Simulation summary

HgSSeZn in #186; WC; formation energy -0.42 eV/atom
Hg2P3SbSn2 in #5; r2SCAN; formation energy 0.03 eV/atom
HfFeMg4 in F-43m; mBEEF (remark: not the ground state); formation energy 0.43 eV/atom
Sn4Pb4SeSTe6 in P-1; LAK (remark: doubtful: it includes the strain energy of another functional's geometry); formation energy -0.33 eV/atom
Mo3S8Ta in #44; vdW-DF2 (remark: doubtful: it includes the strain energy of another functional's geometry); formation energy -1.00 eV/atom
C40 TaSi2 in P6422; SCAN (remark: doubtful: it includes the strain energy of another functional's geometry); formation energy -0.42 eV/atom [expt.: formation enthalpy = -28.466 kcal/mol (298 K)]
B19 VPt in Pmma; LDA; formation energy -0.59 eV/atom
Y3ScGeBiTe2 in Pm; PBEsol; formation energy -1.17 eV/atom